compound	theory	remark	bond dissociation energy at 0 K [eV]
dissociation of RuH(PF3)2 into Ru(PF3)2 and H in the gas phase	B2GP-PLYP-D3(BJ)//ωB97X-D3(BJ)	not checked against measurements; a ground state's spin is unsure	2.82
dissociation of SiH2F into SiH2 and F in the gas phase	ωB97M-V//ωB97X-D3(BJ)	not checked against measurements	5.25